Q: What does r2SCAN+rVV10 give for diffusion of the Ni self-interstitial along the coincidence interface of Pnma NiSi(010) with two sheets of graphene (matched at 4:21 surface cells, rotated by 12.6°, graphene strained by 2.4% and 1%) (remark: the same calculation in r2SCAN missed its lab check; an idealized interface)?
A: The ΔE_seg (reference: same defect in bulk NiSi, negative = segregation favored) is -1.29 eV.

Q: What does DFT (PBEsol) give for diffusion of the Ni vacancy along the (111) twin boundary in MnP-type NiSi (remark: not checked against measurements)?
A: The ΔE_seg (reference: same defect in bulk NiSi, negative = segregation favored) is -0.36 eV.